- 2,4-dimethyl-1,3-pentadiene adsorbed on α-cristobalite SiO2(101) with 4.9 single silanols per nm², intact molecule, surface coverage 0.61 nm^-2: RPBE-D3//r2SCAN+rVV10 (remark: the same calculation in r2SCAN+rVV10 missed its lab check) Ead (negative values indicate attraction to the surface) -0.69 eV